Crystal	System	Functional	Remark	Result
the reaction MoCl4* → MoCl3* + Cl* on Si-terminated tetragonal MoSi2(112)	-	harmonic transition-state theory on r2SCAN+rVV10//rev-vdW-DF2	the same calculation in rev-vdW-DF2 missed its lab check on barriers; the barrier may be too low, as DFT didn't follow the whole path; it probably has a faster way to split	log10 of the forward rate coefficient in s⁻¹ at 200 °C 12.5; log10 of the forward rate coefficient in s⁻¹ at 300 °C 12.5; log10 of the forward rate coefficient in s⁻¹ at 400 °C 12.6; log10 of the backward rate constant in site⁻¹ s⁻¹ at 300 °C and unit coverages -6.4; log10 of the probability of reaction per surface impingement from the gas at 300 °C 0.0
decomposition of surface-bound CH3CCHC to surface-bound CH2CCHC and hydrogen adatom on Ni(111)	-	harmonic transition-state theory on RPBE//rev-vdW-DF2	-	log10 of the forward rate coefficient in s⁻¹ at 200 °C 7.3; log10 of the forward rate coefficient in s⁻¹ at 300 °C 8.2; log10 of the forward rate coefficient in s⁻¹ at 400 °C 8.8; log10 of the backward rate constant in site⁻¹ s⁻¹ at 300 °C and unit coverages 8.8
step in which adsorbed Si2H6 and adsorbed Cl react to give adsorbed SiH3SiH2 and adsorbed HCl on Co/Si-terminated CoSi(100)	-	harmonic transition-state theory on RPBE//rev-vdW-DF2	-	log10 of the forward rate coefficient in s⁻¹ per surface site at 200 °C, for unit coverages of the reactants 4.5; log10 of the forward rate coefficient in s⁻¹ per surface site at 300 °C, for unit coverages of the reactants 5.9; log10 of the forward rate coefficient in s⁻¹ per surface site at 400 °C, for unit coverages of the reactants 6.9; log10 of the backward rate constant in site⁻¹ s⁻¹ at 300 °C and unit coverages 9.8
reaction tmm* + O* → CH2C(CH)CH2* + OH* on Ru(10-15)	tmm: trimethylenemethane	harmonic transition-state theory on rev-vdW-DF2	this method missed its lab check on barriers	log10 of the forward rate coefficient in s⁻¹ per surface site at 200 °C, for unit coverages of the reactants -2.4; log10 of the forward rate coefficient in s⁻¹ per surface site at 300 °C, for unit coverages of the reactants 0.3; log10 of the forward rate coefficient in s⁻¹ per surface site at 400 °C, for unit coverages of the reactants 2.3; log10 of the backward rate constant in site⁻¹ s⁻¹ at 300 °C and unit coverages -0.1
decomposition of surface-bound CHCO to surface-bound CHC and oxygen adatom on Cu(111)	-	harmonic transition-state theory on rev-vdW-DF2	this method missed its lab check on barriers	log10 of the forward rate coefficient in s⁻¹ at 200 °C -12.1; log10 of the forward rate coefficient in s⁻¹ at 300 °C -8.0; log10 of the forward rate coefficient in s⁻¹ at 400 °C -5.0; log10 of the backward rate constant in site⁻¹ s⁻¹ at 300 °C and unit coverages 1.4
Mo(NH2)(CO)* decomposition to Mo(NH)(CO)* + H* over Mo/N-terminated β-Mo2N(001)	-	harmonic transition-state theory on rev-vdW-DF2	this method missed its lab check on barriers	log10 of the forward rate coefficient in s⁻¹ at 200 °C 1.4; log10 of the forward rate coefficient in s⁻¹ at 300 °C 3.4; log10 of the forward rate coefficient in s⁻¹ at 400 °C 4.9; log10 of the backward rate constant in site⁻¹ s⁻¹ at 300 °C and unit coverages 2.0
dissociation of adsorbed BF into B* and F* on Mo(110) at a B precoverage of 23.2 nm⁻²	surface cell area 1.12 nm²	harmonic transition-state theory on r2SCAN+rVV10//rev-vdW-DF2	the same calculation in rev-vdW-DF2 missed its lab check on clean surfaces' barriers; the barrier may be too high, as the path starts above the reactants' lowest state	log10 of the forward rate coefficient in s⁻¹ at 200 °C -4.0; log10 of the forward rate coefficient in s⁻¹ at 300 °C -1.1; log10 of the forward rate coefficient in s⁻¹ at 400 °C 0.9; log10 of the backward rate constant in site⁻¹ s⁻¹ at 300 °C and unit coverages -1.9
the reaction AlHBr* → AlBr* + H* on Al-terminated Al3Ta(110)	-	harmonic transition-state theory on RPBE//rev-vdW-DF2	-	log10 of the forward rate coefficient in s⁻¹ at 200 °C 6.1; log10 of the forward rate coefficient in s⁻¹ at 300 °C 7.4; log10 of the forward rate coefficient in s⁻¹ at 400 °C 8.3